{"compound": "V3Mo3Al2C4", "space_group": "P3m1, no. 156", "method": "PBEsol", "lowest ω_opt(Γ) (< 0 if imaginary) [cm⁻¹]": 65.21, "ρ_ph(300 K) in the ab plane [μΩ·cm]": 42.33, "phonon contribution to the c-axis resistivity at 300 K [μΩ·cm]": 325.2, "λ_e-ph": 0.617, "conduction-electron mean free path at 300 K [nm]": 2.501}
{"compound": "LaAu2B2C", "space_group": "I4/mmm, no. 139", "method": "vdW-DF3-opt1", "mean atomic volume [Å^3/atom]": 14.4}
{"compound": "HfNbCN", "space_group": "Pmma", "method": "WC", "remark": "doubtful: it includes the strain energy of another functional's geometry", "formation energy from the elements [eV atom⁻¹]": -1.07}
{"compound": "MgHgS2", "space_group": "Pmc21", "method": "PBEsol", "remark": "doubtful", "orientationally averaged electronic relative permittivity ε_r,∞": 6.253, "orientationally averaged refractive index in the long-wavelength limit": 2.501}
{"compound": "In2GaN3", "space_group": "P3m1", "method": "r²SCAN", "lowest ω_opt(Γ) (< 0 if imaginary) [cm⁻¹]": 71.20}
{"compound": "Sr2Sn4Sb3As", "space_group": "Cm, no. 8", "method": "r²SCAN", "remark": "without LO-TO splitting", "maximum zone-center phonon frequency (no LO-TO splitting) [cm⁻¹]": 165}
{"compound": "Li2Si", "space_group": "R-3m, no. 166", "method": "HISS", "DOS within ~0.2 eV of E_F [states/eV per atom]": 0.147}
{"compound": "Sc3Zr", "space_group": "P4/mmm, no. 123", "method": "PBEsol", "bulk modulus K [GPa]": 63}
{"compound": "Ti5WSb2", "space_group": "P-4m2, no. 115", "method": "PBEsol", "remark": "doubtful", "ρ_ph(300 K) in the ab plane [μΩ·cm]": 118.0, "phonon contribution to the c-axis resistivity at 300 K [μΩ·cm]": 166.6, "λ_e-ph": 1.319, "conduction-electron mean free path at 300 K [nm]": 0.863}
{"compound": "BaAg2", "space_group": "P6/mmm, no. 191", "method": "LDA", "remark": "without LO-TO splitting", "maximum zone-center phonon frequency (no LO-TO splitting) [cm⁻¹]": 145}
{"compound": "SnSi3", "space_group": "Pmmn, no. 59", "system": "-4.5% uniaxial deformation along [010], cell otherwise fixed", "method": "HSE06", "calculated bandgap [eV]": 0.71}
{"compound": "SnGePb6", "space_group": "P3m1", "method": "MS1", "calculated bandgap [eV]": 0.00}
{"compound": "LuTaN2O", "space_group": "Ima2, no. 46", "method": "r²SCAN", "mean atomic volume [Å^3/atom]": 12.2}
{"compound": "InSbTeSSe", "space_group": "Pm, no. 6", "method": "rSCAN", "conduction-band effective mass [m₀]": 0.20}
{"compound": "LiCu3TiTe4", "space_group": "P-43m, no. 215", "method": "WC", "formation energy from the elements [eV atom⁻¹]": -0.43}
{"compound": "KSeO2Cl", "space_group": "P21/m, no. 11", "method": "r²SCAN", "mean atomic volume [Å^3/atom]": 22.5}
{"compound": "Cd3Zn3S2Te4", "space_group": "P3m1, no. 156", "method": "r²SCAN", "calculated bandgap [eV]": 0.47}
{"compound": "Ni4Zn3Al", "space_group": "I4/mmm, no. 139", "system": "keeping the Pt4Zn3Al lattice", "method": "r²SCAN", "remark": "without LO-TO splitting", "maximum zone-center phonon frequency (no LO-TO splitting) [cm⁻¹]": 236}
{"compound": "BaPdInAl2", "space_group": "I4mm, no. 107", "method": "PBEsol", "mean atomic volume [Å^3/atom]": 23.2}
{"compound": "Y2PtGa", "space_group": "Amm2, no. 38", "method": "PET-OMat-S (machine-learned potential)", "mean atomic volume [Å^3/atom]": 23.0}
{"compound": "Cs2RbAsF6", "space_group": "Fm-3m, no. 225", "system": "under uniaxial strain of -0.8% in the [110] direction", "method": "HSE06", "remark": "without LO-TO splitting", "maximum zone-center phonon frequency (no LO-TO splitting) [cm⁻¹]": 480}
{"compound": "MgGa2Ge", "space_group": "P4/mmm, no. 123", "method": "PET-OMAD-S (machine-learned potential)", "mean atomic volume [Å^3/atom]": 17.9}
{"compound": "SnGe2Si5", "space_group": "P-42m, no. 111", "system": "under uniaxial strain of +2% in the [001] direction", "method": "LAK", "calculated bandgap [eV]": 0.78}
{"compound": "RbVCl6", "space_group": "C2/m, no. 12", "method": "WC", "calculated bandgap [eV]": 0.75}